Computed values

Formula  Symmetry  Functional  Remark  E_form [eV atom⁻¹]
Ti₃IrCo₂  P4/mmm  PET-OMat-S (machine-learned potential)  -  -0.55
ordered Mg₀.₈Zn₀.₂O  R3̄m  DFT-PBEsol  -  -2.49
TiZrIn  I4mm  DFT (r2SCAN)  -  -0.24
Ba3Sr3S2Se4  C2  hybrid DFT (HSE06)  -  -2.27
Ga2Al2PSb3  Amm2  r²SCAN+D4  -  -0.27
ZrPtAl  P6₃/mmc  hybrid DFT (HSE06)  -  -1.09
Hg₄CdSeTe₄  R3m  vdW-DF-cx  -  -0.12
Al₃Ga₅P₃As₄Sb  Pm  LAK  doubtful: it includes the strain energy of another functional's geometry  -0.49